{"compound": "Nb2CSSe", "space_group": "P3m1, no. 156", "system": "free-standing 2D crystal, 2 ML", "method": "HSE06+D3(BJ)", "computed band gap [eV]": 0.00}